Simulation summary

[LDA] antiperovskite Mg3NBi: mean electron mass = 0.20 electron masses
[PBEsol] Ti6GeSi2 (P-62m): energy of formation = -0.71 eV per atom
[LAK] zircon-type LuPO4: calculated band gap = 6.82 eV [experiment: band gap 8.27 eV (approximate value)]
[PET-MAD-S 1.6 (machine-learned potential)] SnInPd (P4_2/mmc): volume = 22.1 Å³ per atom